Computed values

## Ta8Ni (space group No. 139), (110) facet, 13.5 Å thick film
WC results
density of states within about 0.2 eV of the Fermi level: 1.102 states/eV per atom